Computed values

Q: What does rev-vdW-DF2 give for rhombohedral ordered Cd₀.₇₅Hg₀.₂₅Se (R3m)?
A: The calculated E_LUMO − E_HOMO is 0.000 eV.